Calculated properties

When Ru₇TiTa₄ [P3m1, trigonal] is calculated with r²SCAN (remark: doubtful: the cell and its end members may not have kept one structure), the energy of mixing ΔE_mix (reference states: Ti₅Ru₇ and Ta₅Ru₇, both in space group P3̄m1) is 9.201 meV per atom.